DFT results

Ge<sub>2</sub>Sb<sub>2</sub>Se<sub>5</sub> (space group P-3m1)
functional: DFT-HSE06
theoretical direct gap E<sub>g</sub>^dir: 0.46 eV

Bi7V8WO32 (space group P1)
functional: DFT-HSE06
theoretical direct gap E<sub>g</sub>^dir: 1.72 eV

CaFe2O4-type BaGd<sub>2</sub>O<sub>4</sub>
functional: DFT-HSE06
theoretical direct gap E<sub>g</sub>^dir: 4.68 eV
theoretical fundamental gap including spin–orbit effects: 4.66 eV

Na<sub>4</sub>Ni<sub>5</sub>O<sub>10</sub> (space group P-1)
functional: r²SCAN+U+rVV10
theoretical direct gap E<sub>g</sub>^dir: 0.74 eV

K3OBr (space group Pm-3m)
functional: DFT-HSE06
theoretical direct gap E<sub>g</sub>^dir: 2.15 eV
theoretical fundamental gap including spin–orbit effects: 2.14 eV

Sr2CaP2 (space group Pnma)
functional: DFT-r2SCAN
theoretical direct gap E<sub>g</sub>^dir: 1.10 eV

Ba<sub>2</sub>LaTaO<sub>6</sub> (space group C2/m)
functional: DFT-HSE06
theoretical direct gap E<sub>g</sub>^dir: 5.21 eV

SrCa<sub>2</sub>O<sub>3</sub> (space group P-3m1)
functional: DFT-HSE06
theoretical direct gap E<sub>g</sub>^dir: 5.29 eV